Computed values

Within HSE06, neodymium gallium borate (NdGa3(BO3)4) (R32) (remark: 4f moments left out) is found to have a magnetization M of 0.00 μB/atom.
Within r2SCAN, Zn2Al3CrO8 (R-3m) is found to have a ρ_calc of 4.82 g/cm3, an energy relative to competing phases of 4 meV per atom and an atomization energy per atom of 5.58 eV per atom.